First-principles data

## antarcticite (CaH12O6Cl2), nitrogen-on-oxygen substitution (N_O) (3-fold site), on 1 of 12 sublattice sites
rVV10 results
remark: doubtful: it includes the strain energy of another functional's geometry
ΔE_sub: 4.15 eV

## Nb2IrRh in P4/mmm, tantalum-on-niobium substitution (Ta_Nb), on 1 of 16 sublattice sites
BEEF-vdW results
ΔE_sub: -0.12 eV

## GaAl2N2P in P3m1, magnesium-on-aluminum substitution (Mg_Al) (site 3 of 4), on 1 of 16 sublattice sites
DFT-HSE06 results
ΔE_sub: 0.07 eV

## chalcopyrite CuBS2, nickel-on-copper substitution (Ni_Cu), on 1 of 8 sublattice sites
DFT-PBEsol results
ΔE_sub: 0.37 eV

## Nb2ZnAl3 in P63/mmc, lithium-on-zinc substitution (Li_Zn), on 1 of 6 sublattice sites
DFT-r2SCAN results
ΔE_sub: 0.18 eV

## Sc3Ir2Ga3 in P31m, hafnium-on-scandium substitution (Hf_Sc), on 1 of 9 sublattice sites
r2SCAN+SOC results
remark: doubtful: it includes the strain energy of another functional's geometry
ΔE_sub: 0.01 eV

## double perovskite Ba2InSbO6, mercury-on-indium substitution (Hg_In), on 1 of 4 sublattice sites
DFT-PBEsol results
ΔE_sub: 4.86 eV

## Ga4PAs3 in P-4m2, nitrogen-on-phosphorus substitution (N_P), on 1 of 4 sublattice sites
DFT-PBEsol results
ΔE_sub: 1.13 eV